First-principles data

[r2SCAN ΔSCF on r2SCAN+rVV10 geometries] hydroxylated monoclinic HfO2 (-111) facet with 2.3 terminal OH and 2.3 μ-OH groups per nm², C atom (bonded to H and 2 C) of intact adsorbed hexafluoroacetylacetone (enol), coverage 0.76 per nm² (remark: its lab check passed, but had no case like this; at best metastable, as a reacted form is lower; a bond of the surface opens): C 1s core ionization energy (relative to the vacuum level of the surface with no adsorbate, calibrated using one experimental peak) = 289.65 eV
[vdW-DF2] SiH3(NMe2) adsorbed on Ir(111), with a quarter layer of O in fcc hollows (2×2), coverage 0.98 per nm², intact (remark: not checked against measurements; at best metastable, as a reacted form is lower in r2SCAN+rVV10): adsorption energy, negative when adsorption is favourable = -0.78 eV